Computed values

| Formula | Symmetry | Case | Method | Surface energy [J/m²] |
|---|---|---|---|---|
| RhPd | P4/mmm | (110) face, t_film = 9.6 Å | PBEsol | 2.31 |